Computed values

crystal & system & theory & remark & log_10 r for barrier crossing from the gas phase (r in s⁻¹ per unoccupied site, p = 1 Torr, T = 100 °C) & log_10 r for barrier crossing from the gas phase (r in s⁻¹ per unoccupied site, p = 1 Torr, T = 200 °C) & log_10 r for barrier crossing from the gas phase (r in s⁻¹ per unoccupied site, p = 1 Torr, T = 300 °C) & log_10 r for barrier crossing from the gas phase (r in s⁻¹ per unoccupied site, p = 1 Torr, T = 400 °C) & log10 surface reaction rate constant (s⁻¹, from the adsorbed state, 100 °C) & log10 surface reaction rate constant (s⁻¹, from the adsorbed state, 200 °C) \\
\hline
NH2-functionalized Si(100)-(2×1) with one NH2/H pair on each dimer, identically oriented throughout the row & reaction N-H* + GaMe3 → N-GaMe2* + CH4 (first ligand exchange), 1.18 nm² cell & transition-state theory on HSE06-D3(BJ)//r²SCAN+rVV10 & r2SCAN+rVV10 missed its lab check on barriers & -3.6 & -2.8 & -2.3 & -1.9 & -2.4 & 1.1 \\